Simulation summary

[DFT-PBE] NiZr2P (P21/m), +2.4% biaxial strain in the (001) plane: DOS near EF (about ±0.2 eV) = 0.819 states/eV per atom, E_strained − E_unstrained = 15.85 meV atom⁻¹, direction-averaged in-plane stress σip (positive for tension) = 6.007 GPa